Computed values

Cs4Na2Tl2Pb7 (C2) by r²SCAN → volume per atom 47.3 Å³ per atom
C5H11N (P21/c) by diffusion Monte Carlo on cohesion (with LDA's fixed nodes) → DMC cohesive energy 4.22 eV per atom
orthorhombic ScCuBaS₃ (Cmcm, orthorhombic) by r2SCAN+rVV10 → volume per atom 21.1 Å³ per atom
rhombohedral barium nitride hydride (R-3m, rhombohedral) by G0W0 from r2SCAN → offset of the lowest direct bandgap above the fundamental bandgap in one-shot GW before excitonic corrections 0.27 eV
monoclinic GaGdCs₂O₄ (P2₁, monoclinic) by r²SCAN → density ρ 5.50 g cm⁻³, energy relative to competing phases 34 meV per atom, cohesive energy of the solid 4.82 eV per atom
tetragonal MnCuAs (P4/nmm) by r2SCAN+rVV10 → density ρ 7.22 g cm⁻³, cohesive energy of the solid 3.80 eV per atom, density of states at the Fermi energy 0.15 per eV per atom
monoclinic Mo₂Tl₃Rb₂I₁₁ (Cm, monoclinic) by r²SCAN → formation energy per atom -0.78 eV per atom
Cu2NiF6 (P21/c) by r2SCANh → net spin moment 0.00 μB/atom
monoclinic diboron tetrafluoride (P2₁/c, monoclinic) by HSE → calculated E_gap 6.76 eV
tetragonal BiAcO₃ (P4/nmm, tetragonal) by r2SCAN+rVV10 → volume per atom 17.6 Å³ per atom
rhombohedral titanium(III) sulfide (R-3, rhombohedral), ISPIN = 1 by r²SCAN → volume per atom 17.7 Å³ per atom
pyrite-type MnTe2 (Pa-3), double counting: following, kelvin: 600 by PBEsol+DMFT at 600 K → share of the density of states projected onto magnetic ions at the poorer gap edge in dynamical mean-field theory (0 if there is no gap or a wide band sets it) 8 %